Computed values

TaN (P-6m2), Sn migration by the vacancy mechanism, on N's site, paired with a vacancy of N, rich limits set by the pure elements or spontaneous vacancies, ignoring other compounds by RPBE on r2SCAN geometries (remark: the same calculation in r2SCAN missed its lab check; may not be converged with the cell's size; a structure wasn't relaxed in its final electronic state; diffusion in real samples may be far faster) → activation energy of diffusion with equilibrium vacancies (Ta-rich) 5.84 eV, activation energy of diffusion with equilibrium vacancies (N-rich) 7.73 eV
NbN (P-6m2), Pd migration by the vacancy mechanism, on N's site, paired with a vacancy of N, rich limits set by the pure elements or spontaneous vacancies, ignoring other compounds by r2SCAN (remark: this method missed its lab check; an upper bound; diffusion in real samples may be far faster) → activation energy of diffusion with equilibrium vacancies (Nb-rich) 4.68 eV, activation energy of diffusion with equilibrium vacancies (N-rich) 7.34 eV
Ru (P6_3/mmc, No. 194), Be diffusion via vacancies, Ru-site substitutional–vacancy pair, vacancy also on the Ru site by PBEsol on r2SCAN geometries (remark: the same calculation in r2SCAN missed its lab check on differences between solutes) → activation energy of diffusion with equilibrium vacancies 4.55 eV, activation energy of diffusion at a fixed vacancy concentration 1.51 eV
Rh (Fm-3m, No. 225), Y diffusion via vacancies, Rh-site substitutional–vacancy pair, vacancy also on the Rh site by PBEsol on r2SCAN geometries (remark: the same calculation in r2SCAN missed its lab check on differences between solutes) → activation energy of diffusion with equilibrium vacancies 3.59 eV, activation energy of diffusion at a fixed vacancy concentration 1.43 eV
ZrN (Fm-3m), Sb migration by the vacancy mechanism, on N's site, paired with a vacancy of N, rich limits set by the pure elements or spontaneous vacancies, ignoring other compounds by optB86b-vdW on r2SCAN geometries (remark: the same calculation in r2SCAN missed its lab check; diffusion in real samples may be far faster) → activation energy of diffusion with equilibrium vacancies (Zr-rich) 2.99 eV, activation energy of diffusion with equilibrium vacancies (N-rich) 5.81 eV
NbAl3 (I4/mmm, No. 139), Co diffusion via vacancies, Al-site species + V_Al pair, chemical-potential range cut off by elemental precipitation or spontaneous vacancies, stability against other compounds not imposed by r2SCAN (remark: this method missed its lab check; diffusion in real samples may be far faster) → activation energy of diffusion with equilibrium vacancies (Nb-rich) 3.18 eV, activation energy of diffusion with equilibrium vacancies (Al-rich) 3.82 eV
Ni2Al3 (P-3m1, No. 164), Co diffusion via vacancies, Ni-site species + V_Ni pair, chemical-potential range cut off by elemental precipitation or spontaneous vacancies, stability against other compounds not imposed by RPBE on r2SCAN geometries (remark: the same calculation in r2SCAN missed its lab check; diffusion in real samples may be far faster) → activation energy of diffusion with equilibrium vacancies (Ni-rich) 4.45 eV, activation energy of diffusion with equilibrium vacancies (Al-rich) 2.96 eV
OsAl (Pm-3m, No. 221), Ir diffusion via vacancies, Al-site species + V_Al pair, chemical-potential range cut off by elemental precipitation or spontaneous vacancies, stability against other compounds not imposed by PBEsol on r2SCAN geometries (remark: the same calculation in r2SCAN missed its lab check; an upper bound; diffusion in real samples may be far faster) → activation energy of diffusion with equilibrium vacancies (Os-rich) 5.80 eV, activation energy of diffusion with equilibrium vacancies (Al-rich) 6.51 eV
NbSi2 (P6_222, No. 180), In diffusion via vacancies, Si-site species + V_Si pair, chemical-potential range cut off by elemental precipitation or spontaneous vacancies, stability against other compounds not imposed by RPBE on r2SCAN geometries (remark: the same calculation in r2SCAN missed its lab check; diffusion in real samples may be far faster) → activation energy of diffusion with equilibrium vacancies (Nb-rich) 2.13 eV, activation energy of diffusion with equilibrium vacancies (Si-rich) 2.92 eV
Al (Fm-3m, No. 225), Fe diffusion via vacancies, Al-site substitutional–vacancy pair, vacancy also on the Al site by RPBE on r2SCAN geometries (remark: the same calculation in r2SCAN missed its lab check on differences between solutes) → activation energy of diffusion with equilibrium vacancies 1.73 eV, activation energy of diffusion at a fixed vacancy concentration 1.18 eV
VN (P-6m2, No. 187), Pt diffusion via vacancies, at a V lattice site with a paired V vacancy, rich limits bounded by the pure elements or by spontaneously forming vacancies, no competing compounds included by PBEsol on r2SCAN geometries (remark: the same calculation in r2SCAN missed its lab check; a structure wasn't relaxed in its final electronic state; diffusion in real samples may be far faster) → activation energy of diffusion with equilibrium vacancies (V-rich) 7.03 eV, activation energy of diffusion with equilibrium vacancies (N-rich) 4.28 eV
CoSi2 (Fm-3m, No. 225), Hf diffusion via vacancies, starting pair Hf_Co–V_Co, lowest pair with Hf at Si's site, elemental or spontaneous-vacancy rich limits, no competing compounds by RPBE on r2SCAN geometries (remark: the same calculation in r2SCAN missed its lab check; a structure wasn't relaxed in its final electronic state; an upper bound; diffusion in real samples may be far faster) → activation energy of diffusion with equilibrium vacancies (Co-rich) 3.58 eV, activation energy of diffusion with equilibrium vacancies (Si-rich) 2.34 eV
TiSi (Pnma, No. 62), W diffusion via vacancies, substituting for Ti, with an Ti vacancy partner, cell setting b < c < a, rich conditions bounded by the elemental phases or by spontaneous vacancy formation, other compounds neglected by PBEsol on r2SCAN geometries (remark: the same calculation in r2SCAN missed its lab check; diffusion in real samples may be far faster) → activation energy of diffusion with equilibrium vacancies (Ti-rich) 7.29 eV, activation energy of diffusion with equilibrium vacancies (Si-rich) 5.58 eV
Ti2N (P4_2/mnm, No. 136), In diffusion via vacancies, Ti-site species + V_Ti pair, chemical-potential range cut off by elemental precipitation or spontaneous vacancies, stability against other compounds not imposed by r2SCAN (remark: this method missed its lab check; diffusion in real samples may be far faster) → activation energy of diffusion with equilibrium vacancies (Ti-rich) 5.19 eV, activation energy of diffusion with equilibrium vacancies (N-rich) 2.99 eV
PtAl2 (Fm-3m), Co migration by the vacancy mechanism, on Al's site, paired with a vacancy of Al, rich limits set by the pure elements or spontaneous vacancies, ignoring other compounds by RPBE on r2SCAN geometries (remark: the same calculation in r2SCAN missed its lab check; diffusion in real samples may be far faster) → activation energy of diffusion with equilibrium vacancies (Pt-rich) 1.66 eV, activation energy of diffusion with equilibrium vacancies (Al-rich) 2.98 eV
V2AlC (P63/mmc), Ir migration by the vacancy mechanism, on Al's site, paired with a vacancy of Al by r2SCAN (remark: this method missed its lab check; diffusion in real samples may be far faster) → activation energy of diffusion with equilibrium vacancies (against bulk Al) 4.15 eV